Calculated properties

rhombohedral Nb$_{5}$ReRu$_{4}$ in R$\bar{3}$m | PBE | volume 16.1 Å³ per atom